First-principles data

## BaIr2Cu in R3m, (0001) plane strained biaxially by -1.2%
PET-OMat-S (machine-learned potential) results
lowest zone-centre optic mode frequency (negative when imaginary): 52.71 cm⁻¹